We ran LDA (VWN) on PdPtGeSi (space group Pmn21) and found that its electronic density of states near the Fermi level (within about 0.2 eV) is 0.247 states/eV per atom.

We ran PBE on tetragonal CoLa<sub>2</sub>O<sub>4</sub> (space group #139) (+1% uniaxial deformation along [100]) and found that its electronic density of states near the Fermi level (within about 0.2 eV) is 0.454 states/eV per atom, its DOS spin polarization near E<sub>F</sub> is -67.58 % and its largest local spin magnetic moment μ<sub>spin</sub> is 1.776 μB. Measurements on unstrained CoLa2O4 (Cmce) find an ordered moment of 2.9 μB (for Co).

When PtHf<sub>3</sub>Si<sub>4</sub> (space group #6) is calculated with vdW-DF, the electronic density of states near the Fermi level (within about 0.2 eV) is 0.335 states/eV per atom.

We ran LDA (VWN) on CoIrMn<sub>2</sub> (space group #12) (remark: not the ground state) and found that its electronic density of states near the Fermi level (within about 0.2 eV) is 1.538 states/eV per atom, its mean magnitude of the group velocity on the Fermi surface is 2.776 10⁵ m/s and its largest local spin magnetic moment μ<sub>spin</sub> is 0.000 μB.

We ran r2SCAN+rVV10 on NbTiS4 (space group P-6m2) (+2.25% shear strain between [11-20] and [1-100]) and found that its electronic density of states near the Fermi level (within about 0.2 eV) is 0.481 states/eV per atom.

We ran PBE on Sn<sub>2</sub>NiPd (space group #26) (-1.5% uniaxial deformation along [010]) and found that its electronic density of states near the Fermi level (within about 0.2 eV) is 0.278 states/eV per atom.

We ran PBEsol on GaInSe<sub>3</sub> (space group #148) (remark: doubtful) and found that its electronic density of states near the Fermi level (within about 0.2 eV) is 0.035 states/eV per atom.

When SnPbLa<sub>6</sub> (space group #123) is calculated with PBEsol, the electronic density of states near the Fermi level (within about 0.2 eV) is 1.395 states/eV per atom.